First-principles data

KZrO2 (space group R-3m, rhombohedral)
functional: DFT-r2SCAN
bulk modulus: 113 GPa

Pb2Lu2O7 (space group Fd-3m, cubic)
functional: DFT-r2SCAN
bulk modulus: 164 GPa